DFT results

- HoFeO3 (Pnma), (100) surface: r2SCAN+rVV10 (remark: about 0.3 eV more on a face of like energy; 4f levels left out) semi-local DFT electron affinity (EA) 4.13 eV, ionization potential (semilocal DFT) 5.77 eV
- BaSr2Y2Cu2PtO10 (Cm), (11-1) surface: r2SCAN+rVV10 semi-local DFT electron affinity (EA) 2.85 eV, ionization potential (semilocal DFT) 4.28 eV
- zinc-blende AlP (F-43m), (110) surface: r2SCAN+rVV10 semi-local DFT electron affinity (EA) 4.09 eV, ionization potential (semilocal DFT) 5.95 eV
- HgGa<sub>4</sub>Sb<sub>4</sub>Te (R3m), (11-20) slab: r2SCAN+rVV10 semi-local DFT electron affinity (EA) 4.47 eV, ionization potential (semilocal DFT) 4.67 eV
- HoP<sub>5</sub> (P2<sub>1</sub>/m), (100) slab: r2SCAN (remark: 4f levels left out) semi-local DFT electron affinity (EA) 4.47 eV, ionization potential (semilocal DFT) 4.78 eV
- BiInTe (Pnma), (001) slab: r2SCAN+rVV10 semi-local DFT electron affinity (EA) 4.64 eV, ionization potential (semilocal DFT) 4.97 eV
- BaCa2Si3O9 (P-1), (001) surface: r2SCAN semi-local DFT electron affinity (EA) 0.39 eV, ionization potential (semilocal DFT) 5.86 eV
- Be<sub>2</sub>Si<sub>2</sub>As<sub>3</sub>P (C2), (11-1) slab: r2SCAN+rVV10 semi-local DFT electron affinity (EA) 4.24 eV, ionization potential (semilocal DFT) 5.44 eV
- wurtzite-derived MgGeN<sub>2</sub>, (010) slab: r2SCAN semi-local DFT electron affinity (EA) 2.55 eV, ionization potential (semilocal DFT) 5.93 eV
- Ta3TeI3Br4 (P3m1), (0001) surface: r2SCAN+rVV10 (remark: from the mean of two unlike faces) semi-local DFT electron affinity (EA) 4.22 eV, ionization potential (semilocal DFT) 5.09 eV
- NaBiO2 (C2/c), (010) surface: r2SCAN+rVV10 semi-local DFT electron affinity (EA) 2.75 eV, ionization potential (semilocal DFT) 4.15 eV
- HgAs<sub>2</sub> (P-3m1), (0001) slab: r2SCAN+rVV10 semi-local DFT electron affinity (EA) 4.39 eV, ionization potential (semilocal DFT) 4.84 eV